Task: estimate the r²SCAN result for a 2D slab of monoclinic NbWS4 (Pm) (2 layers).
Answer: average DOS within approximately ±0.2 eV of the Fermi level 0.438 states/eV per atom

Q: What does GGA-PBE give for a film with its surfaces parallel to the (010) planes of IrPt (about 8 Å thick, with Ni for the outermost Ir)?
A: The average DOS within approximately ±0.2 eV of the Fermi level is 1.428 states/eV per atom, the spin polarisation in the vicinity of the Fermi level is -2.27 % and the maximum local spin moment is 0.294 μ_B.

Task: estimate the PET-OMat-S (machine-learned potential) result for a Pt substitutional on Ir (PtIr) in rhombohedral IrCuAl4 (R-3m) (1 in 4).
Answer: energy of substitution -0.5 eV

Q: What does GGA-PBEsol give for a (001)-oriented bcc Fe surface (Im-3m) (7.2 Å film)?
A: The surface energy σ is 2.9 J m⁻².
Measurements on Fe (Im-3m) find a mean surface energy of 1.95 J/m².

Q: What does LDA give for a (11-20)-oriented trigonal ZnSiN2 surface (P3m1) (6.1 Å film) (remark: doubtful: it includes the strain energy of another functional's geometry)?
A: The surface energy σ is 1.6 J m⁻².

Task: estimate the HSE06@PBE result for a film with its surfaces parallel to the (001) planes of MgSiO3 (about 7 Å thick).
Answer: IP 8.0 eV

Task: estimate the GGA-PBE result for a (001)-oriented monoclinic MgPb surface (C2/m) (5.4 Å film).
Answer: electron work function 4.0 eV

Q: What does PBE0@PBE give for the (110) surface of InAlN2 (I-42d) (6.7 Å film)?
A: The calculated energy gap is 2.6 eV.
Experimentally, Al0.5In0.5N (alloy, wurtzite, P63mc) has an optical gap of 2.56 eV (film, sputtered on sapphire, degenerate n-type 10^20-10^21 cm-3, Burstein-Moss shifted).

Q: What does GGA-PBEsol give for a (010)-oriented orthorhombic SnSi2Ge3 surface (Imm2) (12.1 Å film, hydrogen-capped)?
A: The IP is 4.1 eV.

Task: estimate the r²SCAN result for a (11-20)-oriented trigonal CdHg2SeTe2 surface (P3m1) (4.6 Å film).
Answer: surface energy σ 0.2 J m⁻²

Task: estimate the rev-vdW-DF2 result for a 2D slab of rhombohedral GeBi2Te4 (R-3m) (2 layers).
Answer: cleavage energy 0.3 J m⁻²

Task: estimate the PBE+D3(BJ) result for tetragonal CaSn2CuO4 (P4mm).
Answer: average volume per atom 15 Å3/atom

Task: estimate the LDA result for a Si substitutional on P (SiP) (site 2 of 4) in monoclinic Ca2SnP2Cl2 (Pm) (12.5% Si).
Answer: calculated energy separation between the highest filled and lowest empty states 0.000 eV

Task: estimate the rigid-ion Morse (force field) result for a (100)-oriented orthorhombic TiSnO4 surface (Pmn2_1) (6.2 Å film).
Answer: surface energy σ 2.1 J m⁻²

Q: What does GGA-PBEsol give for NiIn2 (I4/mcm)?
A: The lattice parameter along the a axis is 6.355 angstrom and the cell length c is 5.369 angstrom.

Task: estimate the GGA-PBE result for a (110)-oriented CsCl-type TiRu surface (8.7 Å film).
Answer: average nearest-neighbour interatomic distance 2.605 angstrom, slab thickness between the outermost nuclei 6.531 angstrom and shortest interatomic contact 2.544 angstrom